PBEsol on HSE06 geometries predicts that Zr_La in hexagonal La2O3 (charge 0, spin 1/2, about Cs symmetry, nucleus: O with 1 Zr at 2.17 Å and 3 La at 2.47 to 2.59 Å, 2.17 Å from the atom with the most spin) (remark: this charge is never the stable one) has an isotropic ¹⁷O hyperfine constant A_iso of -9.80 MHz, an anisotropic ¹⁷O hyperfine coupling constant b (A∥ = a + 2b) of -1.22 MHz, an electric quadrupole interaction constant eQV_zz/h of O-17 of -0.68 MHz and a Voronoi spin population of the atom of 0.017 electrons.
HSE06 hybrid DFT predicts that P_O in beta-Ga2O3 [C2/m] (3-coordinate O site, mean O–Ga bond length 1.91 Å, spin-only moments 1 μB (charge 0) and 0 μB (charge -1)) (remark: one charge is never the lowest (negative U); the host also self-traps holes; from an extrapolated curve; such barriers missed their lab check, and real ones can be far lower) has a hole capture barrier Eb (classical, CCD, initial charge state q = -1) of 0.81 eV.
transition-state theory on RPBE with r²SCAN+rVV10's prefactor gives a single Ta adatom on W(110) under 1.5% of biaxial tension (remark: not checked against measurements) a hop frequency per pathway in the easiest direction at 25 °C of 0.40 s⁻¹, a hop frequency per pathway in the easiest direction at 100 °C of 130 s⁻¹, a hop frequency per pathway in the easiest direction at 250 °C of 99000 s⁻¹ and a hop frequency per pathway in the easiest direction at 400 °C of 3.9e+06 s⁻¹.
HSE06 hybrid DFT predicts that Ca-doped wurtzite ZnS with Ca on 41.7% of cation sites (fully relaxed, single Zn28Ca20S48 SQS, single domain) (remark: not checked against measurements; uncertain, as one strain is very soft) has a d33 of 49.1 pm/V, a d31 of -19.2 pm/V and a d15 of -4.5 pm/V.
HISS predicts that Al on Si's site near the interface of SiO2 on the polar faces of 4H-SiC (1.4 Å into the 4H-SiC from interface 2, the C face, (000-1), of 4H-SiC against SiO2, at a site bonded to 4 C) (remark: one site in one model; includes a wider rearrangement of the stack; the same calculation in HSE06 missed its lab check) has a U_eff (q = 0) of 1.79 eV.
HSE06 at r²SCAN's lattice gives the Ga_Si–Mg_Si complex in 4H-SiC (4H polytype, charge -1, Cs symmetry, local vibrational mode: the highest of 3, mostly of atoms other than the defect's Mg, in a phonon gap) (remark: its lab check passed, but had no case like this; the ground state's spin is unsure) a harmonic frequency of 710 cm-1.
rev-vdW-DF2 predicts that the reaction Mo(CH2CHCH2)Cp(CO)2* → MoCp(CO)2* + CH2CHCH2* on Mo(321) precovered with 6.6 CO per nm² (slab cell with a surface area of 1.67 nm²) (remark: the barrier may be far too high, as the path may not begin at the reactant's lowest pose; the saddle is mainly another motion than the bond's breaking) has a Mo–C distance in the transition state, breaking bond of 2.60 Å, a magnitude of the TS imaginary frequency with the slab atoms held fixed of 37 cm-1, a Q_ads^TS (Bader, net) of -2.09 e and a ZPE(TS) − ZPE(reactant state) of 0.10 eV.
RPBE on r²SCAN geometries gives Ge on Ti's site in Ti2AlN [P63/mmc] (remark: not checked against measurements) a heat of solution of germanium (references: bulk Ge and bulk Ti) of 3.44 eV.
harmonic transition-state theory on optB88-vdW//rev-vdW-DF2 gives the reaction Ru(cymene)(chd)* → Ru(chd)* + cymene* on Ru(0001) precovered with 5.0 O per nm² (1.59 nm² cell, chd: 1,3-cyclohexadiene, cymene: p-cymene) (remark: the same calculation in rev-vdW-DF2 missed its lab check on clean surfaces' barriers; any barrier to entering the layer is left out; DFT didn't follow the whole path; may be too fast, as any rise to the separated fragments isn't counted) a log10(reaction probability per collision from the gas) at 300 °C, site blocking by the layer ignored of -1.8.
r²SCAN+rVV10 predicts that an interstitial H atom close to the interface of amorphous SiO2 with single-layer MoS2 (0.4 Å into monolayer MoS2 from interface 2, bonded to 1 O in charge state +1 and to 1 S in charge state -1) (remark: one site in one model; a metastable level in HSE06; includes a wider rearrangement of the stack; the same calculation in HSE06 missed its lab check) has an Et − EV (+1/0, ML MoS2) of 1.71 eV.
r²SCAN+rVV10 gives the added Ni atom (originally bonded to 3 Ni) carrying 4 PF3 on Ni(111) with an adatom (1.30 nm² cell) (remark: a state may be metastable) a Bader net atomic charge (NAC) of Ni of -0.04 e, a total Bader charge on the ligands of -0.08 e, a Δz of the Ni atom (positive outward) of 2.74 Å and a number of unbroken bonds between the Ni atom and the surface of 0.
r2SCAN meta-GGA gives an isolated 0.39 nm thick (010) slab of orthorhombic Cu3Al [Pmmn] (3 atomic planes, both surfaces terminated by mixed Al-Cu layers, b longer than a, at 300 K, conduction along [100]) (remark: not checked against measurements) a ballistic electrical conductance per unit transverse length of 6.30 G₀/nm, an area-specific ballistic conductance G_bal/A of 1.27 ×10¹⁵ S/m², a conductance per unit cross section relative to bulk in the ballistic limit of 1.21 and a conductivity normalised by its bulk value at the same constant τ of 1.03.
ωB97X-D3(BJ) gives the homogeneous gas reaction in which BH2Br and AlH3 swap ligands to yield BH3 and AlH2Br a S(products) − S(reactants) at 298 K and 1 bar of -0.3 J/(mol K) and a reaction zero-point energy change ΔE_ZPE of 3.2 kJ mol⁻¹.
optB88-vdW//rev-vdW-DF2 gives the reaction Al(CH3)2I* → Al(CH3)2* + I* on Al-terminated D023-ZrAl3(110) (remark: the same calculation in rev-vdW-DF2 missed its lab check) a reaction barrier measured from the adsorbed reactant of 0.06 eV and a transition-state energy referenced to the vapour-phase reactant of -1.37 eV.
RPBE on r²SCAN geometries predicts that vacancy-assisted Ti migration in trigonal Ni2Al3 [P-3m1] (substitutional on the Ni site, paired with V_Ni) (remark: not checked against measurements) has an impurity–vacancy binding energy (positive if attractive) of 1.20 eV.
RPBE + harmonic transition-state theory on rescaled r²SCAN geometries and vibrations predicts that F_i migration in hexagonal Zr [P6_3/mmc] (highest-D direction, near-isotropic, exposed to HF and H2 each at 1 bar, Henrian behavior and no compound precipitation assumed) (remark: not checked against measurements; beyond the dilute limit, so only a formal value) has a base-10 logarithm of the permeability in atoms per meter per second at 100 °C of 12.3, a base-10 logarithm of the permeability in atoms per meter per second at 400 °C of 14.8 and a base-10 logarithm of the permeability in atoms per meter per second at 800 °C of 16.0.
PBEsol ΔSCF on r²SCAN+rVV10 geometries gives a C atom (bonded to H and 2 C) of intact adsorbed hexafluoroacetylacetone (enol) on clean monoclinic HfO2(001) slab (θ = 0.95 nm⁻²) (remark: its lab check passed, but had no case like this; the surface is metastable, as it has a lower form; at best metastable, as a reacted form is lower; a bond of the surface opens) an EB(C 1s) (adsorbate-free surface E_vac = 0, calibrated to one experimental line) of 290.43 eV.
r²SCAN on HSE06 geometries gives Pd on Ga's site in wurtzite GaN [P63mc] (charge +1, spin 1, about C3v symmetry, nucleus: Ga with 4 N at 1.93 to 1.94 Å, 3.24 Å from the atom with the most spin, mean of 6 alike) an e²qQ/h for ⁶⁹Ga of 7.16 MHz and a Voronoi spin population of the atom of 0.005 electrons.
r²SCAN+rVV10 predicts that one F atom on freestanding graphene bearing a divacancy whose 4 pore-rim carbon atoms have been exchanged for N (landing-site geometry) has a frozen-sheet ν̃_harm of the highest guest mode of 525 cm-1, a 2nd highest guest harmonic frequency in the rigid-sheet approximation of 259 cm-1 and a 3rd highest guest harmonic frequency in the rigid-membrane approximation of 239 cm-1.
PBEsol ΔSCF on r²SCAN geometries gives the Cl_O–Ge_Zr complex in m-ZrO2 (charge -1, on the O site with 3 Zr at 2.05 to 2.16 Å, atom: Cl with 4 Zr at 2.40 to 3.24 Å, 1 Ge at 2.49 Å and 6 O at 2.74 to 2.97 Å, part of the defect) (remark: such values missed their lab check, which had only other elements) a ΔEB(Cl 2p) relative to Cl_O (q = +1) of -0.93 eV.
r2SCAN meta-GGA predicts that an O atom (bonded to 1 In and 3 Ga; 2.85 Å from the defect) at interstitial H (charge -1; as H on metal; nearest metals Ga at 1.7 Å, In at 1.8 Å, Ga at 2.3 Å, In at 2.8 Å and Ga at 3.6 Å) in a-InGaO (In:Ga = 1:5) (remark: such values missed their lab check; a learned potential made the glass; usually not the lowest form at this charge; the sign means little, as η is near 1) has a ¹⁷O quadrupolar coupling constant C_Q of -3.57 MHz and a quadrupolar asymmetry of 0.98.
r²SCAN+rVV10//rev-vdW-DF2 predicts that the conversion of surface-bound HCOOH to surface-bound CHOH and one O adatom on Rh(111) with acac preadsorbed at an areal density of 1.3 nm⁻² (1.57 nm² cell, acac: acetylacetonate) (remark: the same calculation in rev-vdW-DF2 missed its lab check on clean surfaces' barriers; the barrier may be too high, as the path starts above the reactants' lowest state; the slab's lower magnetic state isn't used) has a reaction barrier measured from the adsorbed reactant of 1.06 eV and a reverse activation barrier from the separately adsorbed products of 1.12 eV.
HSE06 ΔSCF on r²SCAN geometries predicts that Ag on Zn's site next to interstitial H in zinc-blende ZnS [F-43m] (charge 0, atom: S with 1 H at 1.37 Å and 3 Zn at 2.39 Å, 1.4 Å from the defect) (remark: such values missed their lab check, which had only other elements) has a ΔEB(S 2p) relative to the perfect crystal of 1.09 eV.
ωB97X-D3(BJ) predicts that an intermediate of the gas-phase ligand exchange Rh(EtCp)(cod) + AlCl3 → Rh(cod)Cl + Al(EtCp)Cl2 (singlet, with both the old and the new bonds; cod: 1,5-cyclooctadiene) has a distance between the Rh and C atoms whose bond is broken in the reaction of 2.36 Å, a Mayer bond order (MBO) of the Rh–C bond cleaved during the reaction of 0.62, a distance between the Al and Cl atoms whose bond is broken in the reaction of 2.20 Å, a Mayer bond order (MBO) of the Al–Cl bond cleaved during the reaction of 0.74, a separation of the rhodium and chlorine atoms between which the reaction forms a bond of 2.42 Å and a Rh-Cl Mayer bond order (bond formed by the reaction) of 0.49.
rev-vdW-DF2 gives TaF4 adsorbed on Si-terminated TaSi2(10-12) precovered with 15.7 Si per nm² (1.53 nm² cell) (remark: this method missed its lab check on clean surfaces; the surface itself rearranges; the layer rearranges into a lower form than its reference; the layer is metastable; the clean surface was searched harder than the layer) a change in adsorption energy relative to the clean surface (positive = weaker binding) of 0.48 eV.
LAK on r²SCAN geometries gives AlP (F-43m) with Ge replacing 3.12% of the P atoms (7.6×10²⁰ cm⁻³) (ordered doping, neutral -43m-symmetry centers, lattice parameters constrained to undoped r2SCAN values, excluding spin-orbit coupling) (remark: not checked against measurements; another form is close in energy, and other methods may prefer it; its carriers are neither clearly free nor bound) a ΔEC on doping (host-core aligned) of 0.031 eV, a Bloch character retained by the conduction band edge of 99 %, a CBM weight on Ge of 1.1 % and an exchange splitting of the conduction band minimum (minority minus majority spin) of 0.006 eV.
ωB97X-D3(BJ) gives the homogeneous gas reaction in which InF3 and SnCl4 swap ligands to yield InClF2 and SnCl3F a length of the newly formed In–Cl bond in the first product of 2.27 Å, a Mayer bond order (MBO) of the newly formed In–Cl bond in the first product of 1.09, a Hirshfeld charge of In in the first product of 0.87 e, a new Sn–F bond length in the second product of 1.89 Å, a Sn–F Mayer bond order in the second product (new bond) of 0.87 and a Sn Hirshfeld charge (product 2) of 0.65 e.
G0W0@ωB97X-D3(BJ)//ωB97X-D3(BJ) predicts that gaseous Ti(OiPr)2 (name: diisopropoxotitanium) (remark: not checked against measurements) has a binding energy of occupied level 19, counted from the highest, with levels of like energy grouped of 29.7 eV.
DFT (PBEsol) predicts that the band of the O-H stretch of hydrogen-bonded OH bonded to Si (the lower in wavenumber of 2 such; one mode per cell) at the reacting site after the step O-H* + HfCl4 → O-HfCl3* + HCl on α-quartz SiO2(10-10) with 7.6 vicinal silanols per nm² (1.3 nm² cell) (remark: not checked against measurements; the product may have lower forms; rough, from few k-points) has an infrared intensity per cell, sum of the two in-plane polarizations of 790 km/mol.
rev-vdW-DF2//r²SCAN+rVV10 gives the reaction GaCl3(g) → GaCl2* + Cl* (dissociative adsorption) at two atoms of one trimer (bare As and bare As) on clean GaAs(111)B-2×2 (1.66 nm² cell) (remark: r2SCAN+rVV10 missed its lab check on barriers) an activation energy from the adsorbed state of 1.04 eV, an ETS − E(separated reactants) of 0.27 eV and a reverse barrier of 0.62 eV.
HSE06 hybrid DFT gives Nb_Sb in stibnite Sb2S3 (substitutional on Wyckoff letter c (multiplicity 4), sulfur coordination number 5, mean neighbour distance 2.70 Å) a 0–0 transition energy for hole capture starting from charge state +1 of 0.99 eV, a lattice relaxation energy for hole capture by the +1 charge state of 0.37 eV, an average vibrational quantum for hole capture by a center of charge +1 of 29 meV, a Huang–Rhys factor S (lower bound, hole capture, q = +1) of 13.0, a classical energy barrier for hole capture by multiphonon emission at charge +1 of 0.26 eV and a vertical emission energy for radiative hole capture by the +1 state of 0.62 eV.
r²SCAN on r²SCAN+rVV10 geometries predicts that reacted SiMe3Cl (split into C3H9Si (on O) and Cl (on Y)) on fluorinated bixbyite-type Y2O3(111) with 3.1 F atoms/nm² in bridge sites (θ = 0.52 nm⁻²) (remark: other products may be lower) has a vacuum level with the adsorbate relative to that of the adsorbate-free surface of -0.01 eV.